Calculated properties

crystal; theory; remark; result
SiO₂(amorphous)/HfO₂(largely crystalline) with a layer of PrO_x containing 10.9×10¹⁴ cations/cm²; r²SCAN; "a learned potential made the glass; this method failed its lab check"; "threshold voltage shift -0.858 V; increase in total thickness (Δd) 4.202 Å; energy per cation relative to the crystalline oxide -0.379 eV"
interface of β-(AlₓGa₁₋ₓ)₂O₃ (x = 0.625) with β-Ga₂O₃, strained to β-Al₁.₂₅Ga₀.₇₅O₃ (010); a dielectric-dependent hybrid + spin-orbit coupling; this method failed a lab check: barrier for holes; hole barrier from β-Al₁.₂₅Ga₀.₇₅O₃ into β-Ga₂O₃ -0.065 eV
orthorhombic Nb₂C(100) grown on tetragonal ZrO₂(001); r2SCAN+rVV10; this method failed a lab check: work of separation; work of interfacial separation 2.16 J m⁻²
crystalline NbWC2 on amorphous HfSiO4; r²SCAN; a learned potential made the glass; "work function of the separated electrode 3.908 eV; unrelaxed work of separation 1.245 J m⁻²"
crystalline Ir₃Ru/a-ZrO₂ stack; r²SCAN; a learned potential made the glass; "work function of the separated electrode 5.346 eV; unrelaxed work of separation 1.537 J m⁻²"
interface between Hf(0001) and B-terminated Ta₂B(001) (CuAl2 structure); r2SCAN+rVV10; -; "work of separation (WoS) 4.65 J m⁻²; adhesion energy W_ad (capped at twice the metal's surface energy) 4.33 J m⁻²; contact angle (CA) 0 degrees; interfacial separation 1.53 Å"
α-Pt₂Si(100) grown on cubic BaS(100); r2SCAN+rVV10; -; "shortest nearest-neighbor distance across the interface 2.39 Å; interface dipole barrier 2.59 eV"
cubic InSb(110)/tetragonal AlInAs₂(112) [zincblende (110)]; r2SCAN+rVV10 with HSE06 band edges; -; "hole barrier from InSb into AlInAs₂ 0.42 eV; electron barrier from AlInAs₂ into InSb -0.89 eV"
a-Zr₀.₈Y₀.₂O₁.₉–4H-SiC interface; r²SCAN; a learned potential made the glass; "gate dielectric density 5.352 g cm⁻³; insulator's high-frequency relative permittivity ε_∞ 4.465"
Co₃B/CdS(101̄0); r2SCAN with HSE06 band edges; this method failed its lab check; "n-type Schottky barrier height 0.28 eV; p-type Schottky barrier height 1.88 eV"
crystalline Ru₃Hf/a-ZrO₂ stack; r²SCAN; "a learned potential made the glass; this method failed its lab check"; effective work function 3.926 eV
orthorhombic VB(001)/orthorhombic TiP₂S₆(100); r2SCAN+rVV10 with HSE06 band edges; this method failed a lab check: a barrier's change between two metals on one substrate; "n-type Schottky barrier height 0.65 eV; p-type Schottky barrier height 1.68 eV"
tetragonal ZnSnP₂(100)/chalcopyrite MgGeP₂(001); r2SCAN+rVV10 with dielectric-dependent hybrid r2SCAN band edges; not checked against measurements; "hole barrier from ZnSnP₂ into MgGeP₂ 0.41 eV; electron barrier from MgGeP₂ into ZnSnP₂ -0.07 eV"
Pnma Sb2S3(100) on P21/m HfSe3(001); r2SCAN+rVV10 with HSE06 band edges; -; "hole barrier from Sb₂S₃ into HfSe₃ -0.02 eV; electron barrier from HfSe₃ into Sb₂S₃ 0.94 eV"
hexagonal BaNiO₃(101̄0) grown on cubic MgAl₂O₄(111); r2SCAN+rVV10; -; "work of interfacial separation 2.32 J m⁻²; shortest nearest-neighbor distance across the interface 1.83 Å; interface dipole barrier -0.87 eV"
hexagonal AlN(101̄0) grown on δ-NbN(100); r2SCAN+rVV10; "an idealized interface; this method failed its lab check"; "relaxed-ion A/C of the interface -1.3 m²/F; excess equivalent oxide thickness Δt_eq with ions relaxed in the field -0.4 Å"